compound	space group	case	theory	remark	formation energy [eV]	measured
SnGeTe2	P4/mmm	neutral Te vacancy (next to 2 Ge and 4 Sn), 32-atom supercell, referenced to the pure elements	r²SCAN	doubtful: it includes the strain energy of another functional's geometry	1.8	-
wurtzite gallium nitride	-	neutral N on the Ga site, 36-atom supercell, Ga-rich conditions	SevenNet-l3i5 (machine-learned potential)	-	7.7	-
cubic copper nitride	-	neutral Cu vacancy, 32-atom supercell, N-rich conditions	LDA	-	1.0	-
Sb4AsTe4Br	-	neutral Te vacancy (site 1 of 4) in a sheet, 20-atom supercell, referenced to the pure elements	PET-OMat-S+D3(BJ) (machine-learned potential)	-	1.2	-
ScGaN2	R-3m	neutral N vacancy, under +1% of biaxial strain in the (0001) plane ({111} on the underlying cubic axes), 28-atom cell, from the pure elements	GGA-PBE	-	3.1	-
Sn2Si3C4Ge	Cm	neutral Sn-on-Si antisite (next to 3 C), 30-atom cell, from the pure elements	TPSS	doubtful: it includes the strain energy of another functional's geometry	0.4	-
ThCu2Si2	I4/mmm	neutral Cu vacancy, 25-atom cell, from the pure elements	GGA-PBEsol	-	1.1	-
GaSe	-	neutral Se vacancy in a sheet, 36-atom cell, Se-rich	r²SCAN	-	3.1	-
SnSiO4	I4_1/amd	neutral Sn vacancy, 36-atom supercell, referenced to the pure elements	GGA-PBE	-	11.6	-
Pb2SeTe	P4mm	neutral Pb vacancy (next to 4 Se and 2 Te), 32-atom supercell, referenced to the pure elements	r²SCAN	-	2.5	-
perovskite KMgF3	Pm-3m	neutral F vacancy, 40-atom cell, from the pure elements	SevenNet-0+D3(BJ) (machine-learned potential)	-	5.1	-
InPd2Sb	P4/mmm	neutral Sb vacancy, 32-atom supercell, referenced to the pure elements	GGA-PBE	doubtful: it includes the strain energy of another functional's geometry	-0.2	-
body-centered cubic lithium	-	neutral vacancy, 54-atom supercell, referenced to the pure elements	GGA-PBEsol	-	0.6	Li (Im-3m): vacancy formation energy = 0.48 eV (high end of differing experimental values)
Heusler Pd2LiGe	-	neutral Ge on the Pd site, 32-atom supercell, referenced to the pure elements	PET-OMAD-S (machine-learned potential)	-	1.5	-
zinc-blende boron phosphide	-	neutral P on the B site, 32-atom supercell, B-rich conditions	GGA-PBEsol	-	4.3	-
CuS2	Pa-3	neutral S vacancy, 24-atom cell, S-rich	LDA	doubtful: it includes the strain energy of another functional's geometry	1.7	-
Sn2GeSiO8	Cmm2	neutral interstitial Li, 24-atom supercell, referenced to the pure elements	GGA-PBE	-	-0.5	-
NiPd2IrGe2	P2_1/m	neutral Pd on the Ge site (next to 3 Ir, 1 Ni and 5 Pd), 24-atom supercell, referenced to the pure elements	r²SCAN	doubtful: it includes the strain energy of another functional's geometry	2.2	-
Al3NP2	C222	neutral interstitial Cu, 24-atom supercell, referenced to the pure elements	AM05	doubtful: it includes the strain energy of another functional's geometry	0.7	-
Ga3InAs2P2	Pm	neutral Ga on the In site (next to 4 As), 32-atom supercell, referenced to the pure elements	PET-MAD-S 1.6 (machine-learned potential)	-	-0.3	-
dihafnium sulfide (Hf2S)	P6_3/mmc	neutral S vacancy, 24-atom supercell, S-rich conditions	GGA-PBE	-	4.1	-
AlInCuO4	R3m	neutral Al on the Cu site, 28-atom supercell, referenced to the pure elements	GGA-PBEsol	-	-6.4	-
Ti2Ta3C5	C2/m	neutral Ta vacancy (site 1 of 2), 30-atom supercell, referenced to the pure elements	optB88-vdW	doubtful: it includes the strain energy of another functional's geometry	5.6	-
rutile germanium dioxide	P4_2/mnm	neutral interstitial Li, 24-atom supercell, O-rich conditions	SevenNet-l3i5 (machine-learned potential)	-	-0.4	-